{"compound": "CoSc7Cl12", "space_group": "R-3", "system": "(31-42) surface, ending in Sc over CoSc5Cl12, from the bulk band edges", "method": "HSE06", "IP [eV]": 3.70}
{"compound": "YCuO3 (yttrium copper oxide)", "space_group": "No. 57", "system": "(100) surface plane, YO2-terminated, with O beneath, from the bulk band edges", "method": "r²SCAN", "IP [eV]": 5.77}
{"compound": "C7H8CuIN2O", "space_group": "No. 2", "system": "(010) surface plane, terminated by H (out of CH), with 2 H, C, H, CO, C, CNH2, C, C (out of CH) and CH beneath, from the bulk band edges", "method": "r2SCAN+rVV10", "IP [eV]": 3.87}
{"compound": "SrB2S4", "space_group": "No. 14", "system": "(120) surface plane, terminated by 2 S, with SrS beneath, from the bulk band edges", "method": "HSE06", "IP [eV]": 6.02}
{"compound": "γ-elemental boron", "system": "(011) surface plane, B-terminated, with B, B and B beneath, from the bulk band edges", "method": "HSE06", "IP [eV]": 5.39}
{"compound": "Sr2MnMoO6 (strontium manganese molybdenum oxide)", "space_group": "No. 14", "system": "(10-1) surface plane, O-terminated, with O and O beneath, from the bulk band edges", "method": "HSE06", "IP [eV]": 5.82}
{"compound": "Na2Cu5Si4O14", "space_group": "No. 2", "system": "(010) surface plane, Cu-terminated, with CuO beneath, from the bulk band edges", "method": "HSE06", "IP [eV]": 7.07}
{"compound": "T2-MgAl2C2", "system": "(10-11) surface plane, Al-terminated, with C beneath, from the bulk band edges", "method": "HSE06", "IP [eV]": 3.86}
{"compound": "Cd2Ge2AsP3", "space_group": "C2", "system": "(100) surface, ending in half a plane of P over CdGe, from the bulk band edges", "method": "r²SCAN", "IP [eV]": 5.38}
{"compound": "half-Heusler YPdSb", "system": "(110) surface plane, YPdSb-terminated, with YPdSb beneath, from the bulk band edges", "method": "HSE06", "IP [eV]": 3.64}
{"compound": "Cu2ZnSiTe2Se2", "space_group": "C2", "system": "(110) surface, ending in half a plane of Zn over Te, from the bulk band edges", "method": "r²SCAN", "IP [eV]": 4.47}
{"compound": "GaAlO3 (gallium aluminum oxide)", "space_group": "No. 155", "system": "(10-11) surface plane, O-terminated, with Al beneath, from the bulk band edges", "method": "HSE06", "IP [eV]": 9.18}
{"compound": "iodine dioxide fluoride", "space_group": "No. 19", "system": "(001) surface plane, O-terminated, with F beneath, from the bulk band edges", "method": "r2SCAN+rVV10", "IP [eV]": 9.10}
{"compound": "sillenite Bi12GeO20", "system": "(100) surface plane, terminated by half a layer of O, with 2 O beneath, from the bulk band edges", "method": "HSE06", "IP [eV]": 5.43}
{"compound": "niobium(III) nitride", "space_group": "No. 109", "system": "(001) surface plane, N-terminated, with Nb beneath, from the bulk band edges", "method": "r²SCAN", "IP [eV]": 5.30}
{"compound": "dithorium oxide phosphate", "space_group": "No. 64", "system": "(100) surface plane, terminated by 2 O, with Th2O5P2 beneath, from the bulk band edges", "method": "HSE06", "IP [eV]": 8.27}